Calculated properties

Sr2MgAg (space group P4/mmm), Sn-for-Mg substitution (Sn_Mg), site fraction 1/8
functional: TM
N(E) within ~0.4 eV of EF: 0.783 states/eV per atom

Fe3Al4 (space group I4/mmm), (100) surface, 7.4 Å film
functional: HISS
remark: doubtful: the cells may be in different spin or electronic states, so their differences needn't come from the stated change
net magnetic moment μ: 1.04 Bohr magnetons per atom

β-cobalt(II) pyrophosphate, (110)-oriented surface, film 10.0 angstroms in thickness
functional: r2SCAN+rVV10
maximum atom-resolved spin moment: 2.688 μB

niobia (Nb2O5) (space group C2/m)
functional: HSE
remark: doubtful: a label or description may not fit the structure that was computed
lattice parameter along the a axis: 8.469 Å
b: 6.660 Å
c-axis length: 5.763 Å

LuIrSn (space group P-62m)
functional: r²SCAN
atomic volume: 20.2 Å3/atom

Cu2FeSnS4 (space group I-42m), (100) surface, 10.8 Å film
functional: HSE
remark: not the ground state
ionization energy: 5.88 eV

Al3B3P4As2 (space group Cm)
functional: TASK
calculated widest gap in the density of states around EF: 1.167 eV
calculated E_LUMO − E_HOMO: 1.167 eV

ordered ZrCuGe0.5Si0.5Sb (space group P-4m2), neutral vacancy on the Si sublattice (V_Si), 32-atom host supercell
functional: r²SCAN
avg. 1NN radial relaxation around the defect (+ outward, − inward): 0.025 Å
maximum host-atom displacement: 0.083 Å